{"formula": "sulvanite Cu3VS4", "sg": "P-43m", "xc": "r²SCAN", "magnetic moment [μB per atom]": 0.0}